vacuum-separated Hf₀.₅Zr₀.₅O₂ (011) slab containing 12 cation planes and constructed from the non-centrosymmetric orthorhombic structure (space group Pca2_1), alternately stacked Hf and Zr planes, polar direction parallel to c, bare faces designated by the polarization of the bulk-truncated slab / r²SCAN+rVV10 (remark: not checked against measurements; the film left that phase as it relaxed, and what it became depends on the search) / mean bond length in cation layer 7 (counted from the polarization's positive face) 2.123 Å / mean bond length in cation layer 8 (counted from the polarization's positive face) 2.120 Å / mean bond length in cation layer 9 (counted from the polarization's positive face) 2.126 Å / mean bond length in cation layer 10 (counted from the polarization's positive face) 2.115 Å / mean bond length in cation layer 11 (counted from the polarization's positive face) 2.136 Å / mean bond length in cation layer 12 (counted from the polarization's positive face) 2.110 Å